Simulation summary

With PBEsol on HSE06 geometries, we obtain for a defect pair of a Cu interstitial and Al substituting for Si (Cuᵢ–Al_{Si}) in quartz (SiO₂) (space group P3₂21) (charge -1, spin 1/2, about C2 symmetry, nucleus: Cu with 2 O at 2.07 Å and 1 Si at 2.30 Å, part of the defect and with the most spin) (remark: not checked against measurements; this charge is never the stable one) a quadrupole coupling eQVzz/h of ⁶³Cu of -25.6 MHz.